Br$_2$InNa in R$\bar{3}$m, #166 by HSE06 => theoretical bandgap energy 2.87 eV
Mg4Rh3P in Im-3m by r2SCAN => theoretical bandgap energy 0.00 eV